{"formula": "fluorite-type platinum dialuminide", "xc": "DFT (r2SCAN)", "crystal density [g/cc]": 8.04, "energy relative to the most stable decomposition products [meV atom⁻¹]": -30, "E_coh per atom [eV/atom]": 5.25, "density of states at the Fermi energy [per eV per atom]": 0.38, "measured": "density = 7.963 g/cm³ (X-ray)"}